Calculated properties

Q: What does r²SCAN with spin–orbit coupling give for β-ZnP2 (remark: The undoped crystal's own electrons and holes change the coefficient by 10 μV/K or more up to 10¹⁸ per cm³ at 900 K, and the second set's often at heavier doping and lower temperature too. Those values hang on the gap, and on giving electrons and holes the same relaxation time. r2SCAN usually makes a gap too narrow. HSE06 gives these bands a gap of 1.45 eV)?
A: The undoped Seebeck coefficient along the best-conducting direction at 600 K is -14 μV K⁻¹, the undoped Seebeck coefficient along the best-conducting direction at 900 K is -20 μV K⁻¹, the Seebeck coefficient S of the undoped material at 600 K along the axis of second-highest conductivity is 358 μV K⁻¹, the Seebeck coefficient S of the undoped material at 900 K along the axis of second-highest conductivity is 308 μV K⁻¹, the thermopower S at 600 K (undoped, direction of third-highest electrical conductivity) is -335 μV K⁻¹ and the thermopower S at 900 K (undoped, direction of third-highest electrical conductivity) is -79 μV K⁻¹.